First-principles data

CdZn3STe3 [Pm], -1% biaxial strain in the (001) plane by Stillinger-Weber (force field) -> strain energy per atom 1.624 meV per atom, average of the two in-plane principal stresses (tension taken as positive) -0.974 GPa
InGaSe₂ [P-3m1, #164], (0001) plane strained biaxially by -2.4% by PBE+D3(BJ) -> lowest zone-centre optic mode frequency (negative when imaginary) 15.95 cm-1
WReO₆ [P4/mmm, #123] by PBE (remark: doubtful: it includes the strain energy of another functional's geometry) -> E − E(P4/mbm ordering) -0.105 meV per atom
cubic NaTaO₃ by LDA -> lattice parameter a 3.925 Å, density ρ 6.920 g cm⁻³, mean nearest-neighbor separation 2.125 Å, shortest Na nearest-neighbour distance 2.775 Å, maximum first-shell bond length around sodium 2.775 Å; vs measured: a = 3.88 Å (perovskite); NaTaO3 (Pnma): density 7.127 g/cm³ (single crystal)